Computed values

Calculations on the recoil ejection of H from the surface of hydrogen-terminated silicon (100)-(2×1) with singly capped dimer atoms, modified by adding 1.7 × 10¹⁴ cm⁻² of HF (kick along the outward normal to the H atom, which has 1 H-Si bond to the surface and is outermost, 1.18 nm² cell at 0 K) with r2SCAN meta-GGA (remark: Bader's method divides the host's own bonds unreliably) yield an average net atomic charge (Bader) per Si atom bonded to it before the recoil is applied of 0.65 e.